Computed values

tetragonal GaInK<sub>2</sub>S<sub>4</sub> (I-4); MACE-MPA-0 (machine-learned potential) (remark: doubtful: the cell is unstable against strain in DFT); elastic constant C11 63.00 GPa; elastic constant C12 21.16 GPa; elastic constant C13 19.84 GPa; elastic constant C33 24.64 GPa; elastic constant C44 15.18 GPa
tetragonal Cd<sub>3</sub>SnTe<sub>4</sub> (I-42m); DFT (PBEsol) (remark: doubtful: the cell is unstable against strain in DFT); elastic constant C11 43.44 GPa; elastic constant C12 34.28 GPa; elastic constant C13 33.77 GPa; elastic constant C33 44.03 GPa; elastic constant C44 -6.94 GPa